Formula	Symmetry	System	Functional	Limiting carrier injection barrier from rutile TiO2 (HSE06) [eV]	VBO relative to rutile TiO2 (HSE06, positive for a VBM below that of the rutile) [eV]	Electron barrier height Φ_e from rutile-phase TiO2 at the lowest-energy face calculated with HSE06 [eV]
monoclinic PaScS4	C2/m, no. 12	(100) surface plane	band alignment (HSE06, as a correction to r2SCAN+rVV10)	-1.39	-1.39	0.36